Simulation summary

We ran r²SCAN+rVV10 on polar orthorhombic (Pca21) ZrO2 with Er on 6.25% of the cation sites and compensating vacancies on 1.56% of the O sites ((111) film at +2% biaxial strain, one quasi-random Zr30Er2O63 cell) (remark: not checked against measurements) and found that its a lattice parameter is 5.319 Å, its b-axis length is 5.117 Å and its c is 5.142 Å.